Simulation summary

Within DFT-PBEsol, VSn3S5Se3 (space group Cm) is found to have a formation energy from the elements of -0.4 eV per atom.